Calculations on the Si-terminated C49-TiSi2(021) slab (cell edges a < c < b) with adsorbed SiHCl3 with detailed balance with unit sticking on optB88-vdW//rev-vdW-DF2 (remark: the same calculation in rev-vdW-DF2 missed its lab check on binding energies) yield a log10 of the desorption rate constant in s⁻¹ (200 °C) of 11.8, a log10 of the desorption rate constant in s⁻¹ (300 °C) of 12.4 and a log10 of the desorption rate constant in s⁻¹ (400 °C) of 12.8.
Calculations on the CH3CHNCH3 adsorbate on the Al/Sc-terminated Al3Sc(111) facet with detailed balance with unit sticking on RPBE//rev-vdW-DF2 (remark: the same calculation in rev-vdW-DF2 missed its lab check on binding energies) yield a log10 of the desorption rate constant in s⁻¹ (200 °C) of 12.3, a log10 of the desorption rate constant in s⁻¹ (300 °C) of 13.3 and a log10 of the desorption rate constant in s⁻¹ (400 °C) of 14.0.